Calculated properties

the gas-phase dissociative electron attachment e⁻ + ZnEt(nPr) → Zn(nPr)⁻ + C2H5 was studied in CCSD(T)//ωB97X-D3(BJ) (remark: not checked against measurements), where its thermochemical threshold at 0 K equals 2.05 eV.